| crystal | space group | system | method | remark | result |
|---|---|---|---|---|---|
| θ-Al$_{2}$O$_{3}$ | C2/m | magnesium–vacancy defect pair (MgAl–VAl), charge -1, spin 3/2, on the Al site with 4 O at a mean 1.77 Å and the Al site with 6 O at a mean 1.93 Å, about Cs symmetry, nucleus: Al with 6 O at 1.80 to 1.99 Å, part of the defect, 6.25 Å from the atom with the most spin | HSE06 | the ground state is unsure; the isotropic part lacks core polarization | isotropic hyperfine parameter a for ²⁷Al -4.82 MHz; axial part b of the aluminum-27 hyperfine interaction (A∥ = A$_{iso}$ + 2b) 0.26 MHz |
| hydroxylated m-HfO$_{2}$($\bar{1}$11) with 2.3 terminal OH, 2.3 bridging OH and 2.3 H$_{2}$O per nm² | - | intact adsorbed hexafluoroacetylacetone (enol), adsorption density 0.76 nm⁻² | r2SCAN on r2SCAN+rVV10 geometries | at best metastable, as a reacted form is lower; a bond of the surface opens | adsorbate-induced VL shift vs. the surface before adsorption 0.54 eV |
| bare (10$\bar{1}$0) surface of AlN | - | ordered monolayer of the thiol C12H10S (R-SH → RS* + H*, R = biphenyl-4-yl, H* on a surface anion), 2-molecule cell, 2.59 molecules/nm² | BEEF-vdW on rev-vdW-DF2 geometries | not checked against measurements | average reaction energy per adsorbate (uncoated surface and gas as reference, negative = favourable) -3.20 eV |
| cyclo[C(CH$_{3}$)N(CH$_{3}$)SiH$_{2}$N(CH$_{3}$)]* → cyclo[C(CH$_{3}$)N(CH$_{3}$)SiHN(CH$_{3}$)]* + H* step on NiSi(010) (mixed Ni/Si termination, axes b < a < c) | - | - | rev-vdW-DF2 | this method missed its lab check | activation energy from the adsorbed reactant 0.25 eV |
| amorphous Ga-Zn oxide (Ga:Zn = 5:1) | - | Ga atom (neighbours O at 1.85, 1.85, 1.86 and 1.92 Å; nearest metal Ga at 2.81 Å; 1.89 Å from the defect) at an O vacancy (charge +2; the missing O was bonded to 3 Ga; nearest metals Ga at 1.9 Å, Ga at 2.6 Å, Ga at 2.8 Å, Ga at 3.0 Å and Ga at 3.0 Å) | r2SCAN | such values missed their lab check; a learned potential made the glass; includes a lasting rearrangement of the glass | quadrupole interaction constant C_Q of the ⁷¹Ga nucleus 23.0 MHz; asymmetry parameter η of the electric field gradient tensor 0.70 |
| reaction Ru(dmpd)2* → Ru(CH3C(CH2)CHC(CH2)CH2)(dmpd)* + H* on Ru(10-15) precovered with 1.2 dmpd per nm² | - | 1.69 nm² cell, dmpd: 2,4-dimethylpentadienyl | harmonic transition-state theory on optB88-vdW//rev-vdW-DF2 | the same calculation in rev-vdW-DF2 missed its lab check on clean surfaces' barriers; an adsorbed state may be short-lived; may be too fast, as any rise to the separated fragments isn't counted | log10 of the rate constant of the forward reaction in s⁻¹ at 200 °C 9.6; log10 of the rate constant of the forward reaction in s⁻¹ at 300 °C 10.1; log10 of the rate constant of the forward reaction in s⁻¹ at 400 °C 10.5 |
| the reaction HCO* → CO* + H* on Al/Cu-terminated θ-CuAl2(101) | - | - | harmonic transition-state theory on rev-vdW-DF2 | this method missed its lab check on barriers | log10 of the backward rate constant in site⁻¹ s⁻¹ at 300 °C and unit coverages 7.2 |
| Ga2O3 | R-3c | corundum-type structure, in shear on (0001) along [1-100], other stresses relaxed | r2SCAN | - | lowest vibrational frequency of a small supercell strained 15.8% in shear (rigid translations removed, imaginary shown as negative) 2.56 THz |
| monoclinic ZrO$_{2}$ | P2$_{1}$/c | carbon–niobium defect pair (CO–NbZr), defect charge +3, O site with CN = 3, host d(O–Zr) = 2.05–2.16 Å | r2SCAN | - | avg. Bader charge (2 O sites, 1.7 Å from defect center) -1.19 e; QTAIM charge of a single O atom 2.3 Å away from the defect centre -1.32 e; QTAIM charge of a single O atom 2.6 Å away from the defect centre -1.30 e; avg. Bader charge (2 Zr sites, 2.9 Å from defect center) 2.62 e; QTAIM charge of a single O atom 2.9 Å away from the defect centre -1.29 e; QTAIM charge of a single O atom 3.1 Å away from the defect centre -1.30 e |
| h-BN | - | aluminum–aluminum defect pair (AlB–AlB), at the measured lattice, charge +1, spin 1/2, about C2 symmetry, nucleus: Al with 4 N at 1.75 to 2.02 Å, part of the defect, 1.8 Å from the atom with the most spin, mean of 2 alike | HSE06 | the isotropic part lacks core polarization | ²⁷Al principal hyperfine constant A$_{ii}$ (smallest in magnitude) -30.4 MHz; intermediate-magnitude principal component of A(²⁷Al) -39.0 MHz; largest-magnitude principal value of the ²⁷Al hyperfine tensor -39.7 MHz |
| the reaction MoOF4* → MoOF3* + F* on Mo(321) | - | - | optB88-vdW//rev-vdW-DF2 | this method puts whole depositions too far uphill | reaction energy for separately adsorbed reactants and products -1.51 eV |
| wurtzite Al$_{0.67}$Sc$_{0.33}$N(0001) capacitor with short-circuited Pt(111) electrodes | - | 8 cation planes thick, ordered alloy with zigzag chains of the rarer cation, fcc Pt strained to fit the film, single domain, with In in place of all the outermost cations at its top interface, polarized toward the top interface | PBEsol on r2SCAN+rVV10 geometries | the same calculation in HSE06 missed its lab check; a band edge is near the Fermi level in r2SCAN+rVV10, so carriers may spill into the film | Schottky barrier for electrons Φ$_{Bn}$ (P away from the contact) 1.67 eV; electron Schottky barrier height with polarization pointing toward the interface 2.88 eV; p-type SBH (polarization away from the interface) 1.28 eV; Φ$_{p}$ (P pointing toward the interface) 0.07 eV |
| 4H-SiC | P63mc | Mg on Si's site next to Sc on Si's site, 4H polytype, charge -1, spin 1, on the hexagonal site of Si and the quasi-cubic site of Si, about C1 symmetry, nucleus: C with 2 Si at 1.80 to 1.81 Å, 1 Mg at 2.09 Å and 1 Sc at 2.10 Å, with the most spin | r2SCAN on HSE06 geometries | the ground state is unsure; in a test radical the isotropic part was over 25% off the all-electron value | ¹³C isotropic hyperfine parameter a$_{iso}$ 43.9 MHz; b(¹³C) (where A∥ = a + 2b) 27.2 MHz |
| (10$\bar{1}$0)-oriented LaCl$_{3}$ surface | - | reaction La(Me2amd)2* + Cl* → La vacancy + LaCl(Me2amd)2(g) (Me2amd = N,N'-dimethylacetamidinate) at a top La atom (originally bonded to 8 Cl), A = 1.96 nm² per surface cell | ωB97M-V//r2SCAN+rVV10 | not checked against measurements | desorption energy (E$_{des}$) of the etch product 5.13 eV |
| MgZn7Se8 | F-43m | Ca on Zn's site, an ordered alloy, on the 4b site with 4 Se neighbours at a mean 2.47 Å | r2SCAN | - | QTAIM charge of the Ca atom with the defect in the 0 charge state 1.48 e |
| α-cristobalite SiO2(101) with 4.9 single silanols per nm² | - | one impact of a neutral 25 eV Ar atom, incident along the normal, aimed at a point 0.1 Å from the highest Si atom, on a line that passes 0.87 Å from O at the top and 1.68 Å from H 0.1 Å above the top, slab at 0 K, at the moment of the greatest force on the projectile | r2SCAN molecular dynamics | one trajectory, not a mean | F$_{projectile}$ 20.4 eV/Å; projectile–O nearest-neighbor distance 1.72 angstrom; projectile depth d below the host's uppermost atom (d < 0 above it) -1.18 angstrom |